Mg<sub>5</sub>SeS<sub>4</sub> [R-3m, No. 166] | G0W0 from r2SCAN, with spin-orbit coupling where it matters, at 300 K | density-of-states mass of the electrons by G0W0 0.71 mₑ